First-principles data

Within r²SCAN+rVV10, the reaction InCl(g) → InCl* (adsorption of a growth species) on unpassivated clean InAs(110) surface (A = 1.57 nm² per surface cell) (remark: not checked against measurements) is found to have an energy change on adsorption ΔE of -1.58 eV.
Within RPBE-D3(0) on r²SCAN+rVV10 geometries, a single CH4 molecule on a free-standing h-BN monolayer containing a ten-atom hole of two fused rings, with one H on each of its 8 rim atoms (relaxed defect has inequivalent sides, one taken as the top) (remark: r2SCAN+rVV10 missed its lab check on the few such cases measured) is found to have an adsorption energy (in its physisorption well on the upper side on the way in, negative if bound) of -0.215 eV.
Within RPBE//r²SCAN+rVV10, the reaction Sb2(g) → Sb2* (adsorption of a growth species) on clean InP(001)-2×4 with mixed dimers (2.77 nm² cell) (remark: not checked against measurements; a bond of the slab itself opens) is found to have an adsorption energy, negative values indicate binding of -2.35 eV.
Within HSE06-D3(BJ)//r²SCAN+rVV10, the reaction InCl(g) → InCl* (adsorption of a growth species) on clean GaAs(001)-c(4×4)β (1.28 nm² cell) (remark: not checked against measurements; a bond of the slab itself opens) is found to have an energy change on adsorption ΔE of -1.21 eV.